Computed values

| compound | system | theory | remark | result |
|---|---|---|---|---|
| amorphous InGaZnO$_{4}$ cooled from the melt at 3 K/ps | In atom (neighbours O at 2.01, 2.02, 2.13, 2.30 and 2.46 Å; nearest metal Zn at 3.18 Å; 3.83 Å from the defect) at interstitial H (charge +1; as a hydroxyl; nearest metals Ga at 2.3 Å, Ga at 2.7 Å, In at 2.8 Å, Zn at 2.9 Å and In at 3.0 Å) | r²SCAN ΔSCF | not checked against measurements; a learned potential made the glass; includes a lasting rearrangement of the glass; without the cell's charged background, about 0.2 eV higher per unit of positive charge | ΔBE(In 3d) relative to the In mean in the defect-free film 0.02 eV |
| MoO(HCl)(NH)Cl$_{2}$(ads) on β-Mo$_{2}$N(001) (Mo/N-term.) | - | rev-vdW-DF2 | some starts fell apart, so it may be short-lived | net Bader charge of the adsorbate -1.46 e; work function change upon adsorption at one adsorbate per 1.08 nm² -0.23 eV; ω$_{max}$ of the adsorbate (harmonic) 3389 1/cm |